* Ga₂In₃PSb₄ (100) surface in Imm2, 8.8 Å film: r2SCAN average nearest-neighbor distance ⟨d_NN⟩ 2.648 Å, slab thickness between the outermost nuclei 8.172 Å, shortest interatomic distance d_min 2.336 Å
* TaS5 in P21/m: r2SCAN+D3(BJ) average interlayer spacing 6.250 Å
* CuBaBSe₃ (100) surface in C2/m, 10.3 Å film: HSE06 (remark: doubtful: the cells may differ in a second way, such as a distortion that only some of them made, so their differences needn't come from the stated change) calculated bandgap 1.76 eV
* LaNi2Al3 in P6/mmm, neutral Al vacancy, 36-atom cell: HSE06 average DOS within approximately ±0.4 eV of the Fermi level 0.488 states/eV per atom